{"compound": "Cm2PN4", "space_group": "Pnma", "method": "r2SCAN meta-GGA", "volume [Å³ per atom]": 12.8}
{"compound": "Ca₂N₄PuTi", "space_group": "P2/m", "method": "r2SCAN meta-GGA", "electrons per atom (filled shells, Pu 6d)": 1.7, "band centre from the Fermi level (filled shells, Pu 6d) [eV]": -3.74, "electrons per atom (filled shells, Pu 5f)": 5.0, "band centre from the Fermi level (filled shells, Pu 5f) [eV]": -1.35, "electrons per atom (filled shells, Ti 3d)": 2.2, "band centre from the Fermi level (filled shells, Ti 3d) [eV]": -3.23}
{"compound": "Cr₂MnSi₆", "space_group": "C222", "method": "r2SCAN meta-GGA", "quadrupole coupling size (Mn) [MHz]": 17.4, "highest NQR line (Mn) [MHz]": 5.23}
{"compound": "Cu₂La₈Ni", "space_group": "C2/m", "method": "r2SCAN meta-GGA", "remark": "metallic, and in good metals electrons carry most of the heat", "bulk over shear modulus": 3.54, "longitudinal sound speed [km/s]": 2.83, "transverse sound speed [km/s]": 1.28, "mean sound speed [km/s]": 1.44, "Debye temperature [K]": 140, "minimum lattice thermal conductivity [W/(m K)]": 0.32}